Simulation summary

Formula  Functional  Valence offset (film less substrate) [eV]  Conduction offset (film less substrate) [eV]
Cs2TeCl6 (110)/Y2O3 (110) heterojunction  r2SCAN+rVV10 with HSE06 band edges  -0.722  -3.21
CaO (100)/CaMg2Bi2 (0001) heterojunction  r2SCAN+rVV10 with HSE06 band edges  -3.44  1.30
P-4m2 AlInAs2(001) [zincblende (100)] on I-4 ZnIn2Se4(100)  r2SCAN+rVV10 with HSE06 band edges  1.42  1.01
ThCu2P2 (0001)/MoSe2 (0001) heterojunction  r2SCAN+rVV10 with HSE06 band edges  0.687  -0.365